{"compound": "TiSnPtSe6", "space_group": "R3", "system": "at the lattice parameters of TiSnPtS6", "method": "r²SCAN+D3(BJ)", "average nearest-neighbor distance ⟨dNN⟩ [angstrom]": 2.515, "avg. NN distance at the Se site (3 neighbors) [angstrom]": 2.557}